First-principles data

When Sn4CuPd3 (space group P-3m1, #164) is calculated with PET-OMat-S (machine-learned potential), the single-crystal elastic constant C44 is 47.42 GPa, the VRH Poisson's ratio is 0.396, the vL (polycrystal) is 3.628 km/s, the S-wave velocity of the polycrystalline material is 1.505 km/s and the ΘD (elastic) is 185.6 K. When titanium orthosilicate (space group Imm2, #44) (P = 7.5 GPa) is calculated with r2SCAN (remark: doubtful), the hole eff. mass (directional harmonic avg.) is 1.795 mₑ. We ran PBE+D3(BJ) on tungsten disulphide (space group P63/mmc, #194) (biaxially strained by +3.6% in the (0001) plane) and found that its lattice constant a is 3.267 Å, its c lattice constant is 12.00 Å, its density ρ is 7.426 g cm⁻³, its mean NN distance is 2.433 Å, its minimum distance from S to its nearest neighbors is 2.433 Å and its longest S bond length in the first coordination shell is 2.433 Å. Experimentally, unstrained WS2 (2H, P63/mmc) has a density of 7.75 g/cm³. Experimentally, unstrained WS2 (tungstenite, P63/mmc) has a = 3.18 Å. We ran GFN1-xTB (tight binding) on W3MoSe8 (space group P-6m2) (+1.5% uniaxial strain along [1-100]) and found that its average volume per atom is 19.2 Å3/atom. When ZrSi2O6 (space group C222, #21) (biaxially strained by +3% in the (010) plane) is calculated with PBE, the lattice constant a is 5.369 Å, the unit-cell edge length b is 9.605 Å, the c lattice constant is 6.222 Å, the density ρ is 2.519 g cm⁻³, the mean NN distance is 1.677 Å and the minimum distance from O to its nearest neighbors is 1.639 Å. When FeMnMg2O6 (space group P4/mmm, #123) is calculated with PBEsol, the density ρ is 4.304 g cm⁻³, the mean NN distance is 1.981 Å, the lattice constant a is 5.184 Å, the c lattice constant is 3.666 Å and the mean Mg-site bond distance (CN = 12) is 2.592 Å. We ran PBE on In2F (space group P-3m1, #164) and found that its density of states within about 0.2 eV of the Fermi energy is 0.312 states/eV per atom and its average electron speed at the Fermi level is 9.680 10⁵ m/s. When NaK2AsCl6 (space group Fm-3m, #225) (P = 1 GPa) is calculated with PBEsol, the CBM effective mass is 0.51 mₑ.